First-principles data

Within optB88-vdW, Sn4P5N3 (space group R3, #146) (remark: doubtful: it includes the strain energy of another functional's geometry) is found to have an energy relative to the composition-weighted average of SnN2 and SnP2 in their Pa-3 forms of 67.40 meV per atom.